DFT results

At the PBEsol ΔSCF on r2SCAN+rVV10 geometries level, a surface Si atom (bonded to C and 2 Si, and to O of the adsorbate; 1.6 Å below the adsorbate-free surface's top heavy atom) beside reacted H2O2 (split into H2O (with no bond to the surface) and O (on Si)) on Si(111) surface with each topmost Si atom capped by one CH$_{3}$ (coverage 0.87 × 10¹⁴ cm⁻²) (remark: other products may be lower) shows a core-level Si 2p3/2 binding energy (from the vacuum level of the adsorbate-free surface, calibrated to one measured line) of 103.95 eV and a core-level Si 2p3/2 binding-energy shift (relative to the substrate's own line) of 0.75 eV. At the r2SCAN ΔSCF on r2SCAN+rVV10 geometries level, a Si atom (in C4H12NO3Si; bonded to N and 2 C, and to O of the surface) of the adsorbed product of the step O-SiMe2(NMe2)* + O3 → O-SiMe2(NMeCH2-OOOH)* (earlier: SiMe2(NMe2)2 binds at O-H and loses NMe2 as HNMe2) on OH-terminated α-cristobalite SiO$_{2}$(101) bearing 4.9 single Si–OH groups per square nanometer (coverage 0.61 × 10¹⁴ cm⁻²) (remark: its lab check passed, but had no case like this; the product may have lower forms) shows a core-level Si 2p3/2 binding energy (from the vacuum level of the adsorbate-free surface, calibrated to one measured line) of 107.14 eV, a core-level Si 2p3/2 binding-energy shift (relative to the substrate's own line) of -1.51 eV, an initial-state part of the Si 2p3/2 shift (relative to the substrate's own line) of -1.19 eV and a final-state (screening) part of the Si 2p3/2 shift (relative to the substrate's own line) of -0.32 eV.